DFT results

When a near-interface O vacancy with 2 N substituted for 2 O beside it, for amorphous HfO<sub>2</sub> on amorphous SiO<sub>2</sub> (0.3 Å into the amorphous HfO2 from interface 1) is calculated with HSE06 (remark: one site in one model; includes a wider rearrangement of the stack; this method missed its lab check), the (0/-2) charge transition level above the a-HfO<sub>2</sub> VBM is 4.68 eV.